{"formula": "GaAl₂P₃", "sg": "P3m1", "case": "8 GPa", "xc": "PBEsol on HSE06 bands+SOC", "electron mobility at 300 K (mean over directions) [cm²/(V s)]": 567.0, "electron mobility at 300 K (in the basal plane) [cm²/(V s)]": 565.8, "electron mobility at 300 K (along c) [cm²/(V s)]": 569.3, "hole mobility at 300 K (mean over directions) [cm²/(V s)]": 156.4, "hole mobility at 300 K (in the basal plane) [cm²/(V s)]": 185.0, "hole mobility at 300 K (along c) [cm²/(V s)]": 99.32}
{"formula": "CaMg₂N₂ (calcium magnesium nitride)", "sg": "P-3m1", "case": "under uniaxial strain of -0.75% in the [0001] direction", "xc": "PBEsol on HSE06 bands+SOC", "electron mobility at 300 K (mean over directions) [cm²/(V s)]": 361.2, "electron mobility at 300 K (along the stress) [cm²/(V s)]": 420.8, "electron mobility at 300 K (across the stress, on average) [cm²/(V s)]": 331.5}
{"formula": "AlTe (aluminium monotelluride)", "sg": "R-3m", "case": "(0001) in-plane biaxial strain of -0.75%", "xc": "PBEsol on HSE06 bands+SOC", "electron mobility at 300 K (mean over directions) [cm²/(V s)]": 104.1, "electron mobility at 300 K (in the strained plane, on average) [cm²/(V s)]": 80.25, "electron mobility at 300 K (normal to the strained plane) [cm²/(V s)]": 151.7, "hole mobility at 300 K (mean over directions) [cm²/(V s)]": 187.8, "hole mobility at 300 K (in the strained plane, on average) [cm²/(V s)]": 82.61, "hole mobility at 300 K (normal to the strained plane) [cm²/(V s)]": 398.1}
{"formula": "ordered Si₀.₅Ge₀.₅", "sg": "P-4m2", "case": "under uniaxial strain of +3% in the [100] direction", "xc": "PBEsol on HSE06 bands+SOC", "remark": "doubtful", "electron mobility at 300 K (mean over directions) [cm²/(V s)]": 679.0, "electron mobility at 300 K (along the stress) [cm²/(V s)]": 1260, "electron mobility at 300 K (across the stress, on average) [cm²/(V s)]": 388.4}
{"formula": "AuAlS₂", "sg": "P4₂/m", "xc": "PBEsol on HSE06 bands+SOC", "electron mobility at 300 K (mean over directions) [cm²/(V s)]": 39.85, "electron mobility at 300 K (in the basal plane) [cm²/(V s)]": 39.39, "electron mobility at 300 K (along c) [cm²/(V s)]": 40.77, "hole mobility at 300 K (mean over directions) [cm²/(V s)]": 60.92, "hole mobility at 300 K (in the basal plane) [cm²/(V s)]": 45.05, "hole mobility at 300 K (along c) [cm²/(V s)]": 92.67}
{"formula": "Ga₃BN₃P", "sg": "P3m1", "xc": "PBEsol on HSE06 bands+SOC", "electron mobility at 300 K (mean over directions) [cm²/(V s)]": 1255, "electron mobility at 300 K (in the basal plane) [cm²/(V s)]": 1196, "electron mobility at 300 K (along c) [cm²/(V s)]": 1374, "hole mobility at 300 K (mean over directions) [cm²/(V s)]": 104.4, "hole mobility at 300 K (in the basal plane) [cm²/(V s)]": 156.5, "hole mobility at 300 K (along c) [cm²/(V s)]": 0.088}
{"formula": "YAlN2", "sg": "P3m1", "case": "+1.5% uniaxial strain along [1-100]", "xc": "PBEsol on HSE06 bands+SOC", "electron mobility at 300 K (mean over directions) [cm²/(V s)]": 371.8, "electron mobility at 300 K (along the stress) [cm²/(V s)]": 410.7, "electron mobility at 300 K (across the stress, on average) [cm²/(V s)]": 352.4}
{"formula": "Si5C3", "sg": "I-42m", "xc": "PBEsol on HSE06 bands+SOC", "remark": "doubtful: the k-mesh, or the interpolation on it, may be too coarse", "electron mobility at 300 K (mean over directions) [cm²/(V s)]": 2725, "electron mobility at 300 K (in the basal plane) [cm²/(V s)]": 3314, "electron mobility at 300 K (along c) [cm²/(V s)]": 1546, "hole mobility at 300 K (mean over directions) [cm²/(V s)]": 233.6, "hole mobility at 300 K (in the basal plane) [cm²/(V s)]": 259.4, "hole mobility at 300 K (along c) [cm²/(V s)]": 182.0}
{"formula": "B4P2AsSb", "sg": "P-4m2", "case": "-3% uniaxial strain along [001]", "xc": "PBEsol on HSE06 bands+SOC", "remark": "doubtful", "electron mobility at 300 K (mean over directions) [cm²/(V s)]": 1572, "electron mobility at 300 K (along the stress) [cm²/(V s)]": 264.8, "electron mobility at 300 K (across the stress, on average) [cm²/(V s)]": 2225, "hole mobility at 300 K (mean over directions) [cm²/(V s)]": 3007, "hole mobility at 300 K (along the stress) [cm²/(V s)]": 3026, "hole mobility at 300 K (across the stress, on average) [cm²/(V s)]": 2997}
{"formula": "GaAlB₂N₄", "sg": "Amm2", "case": "(001) in-plane biaxial strain of -2.25%", "xc": "PBEsol on HSE06 bands+SOC", "electron mobility at 300 K (mean over directions) [cm²/(V s)]": 318.6, "electron mobility at 300 K (in the strained plane, on average) [cm²/(V s)]": 203.8, "electron mobility at 300 K (normal to the strained plane) [cm²/(V s)]": 548.3, "hole mobility at 300 K (mean over directions) [cm²/(V s)]": 152.2, "hole mobility at 300 K (in the strained plane, on average) [cm²/(V s)]": 176.9, "hole mobility at 300 K (normal to the strained plane) [cm²/(V s)]": 102.9}
{"formula": "ordered In₀.₂₅Al₀.₇₅Sb", "sg": "I-42m", "xc": "PBEsol on HSE06 bands+SOC", "electron mobility at 300 K (mean over directions) [cm²/(V s)]": 1291, "electron mobility at 300 K (in the basal plane) [cm²/(V s)]": 1318, "electron mobility at 300 K (along c) [cm²/(V s)]": 1237, "hole mobility at 300 K (mean over directions) [cm²/(V s)]": 464.9, "hole mobility at 300 K (in the basal plane) [cm²/(V s)]": 477.4, "hole mobility at 300 K (along c) [cm²/(V s)]": 439.9}
{"formula": "YAlO₃ (yttrium monoaluminate)", "sg": "P3m1", "xc": "PBEsol on HSE06 bands+SOC", "electron mobility at 300 K (mean over directions) [cm²/(V s)]": 93.94, "electron mobility at 300 K (in the basal plane) [cm²/(V s)]": 110.2, "electron mobility at 300 K (along c) [cm²/(V s)]": 61.37, "electron mobility at 300 K (in the strained plane, on average) [cm²/(V s)]": 110.2, "electron mobility at 300 K (normal to the strained plane) [cm²/(V s)]": 61.37}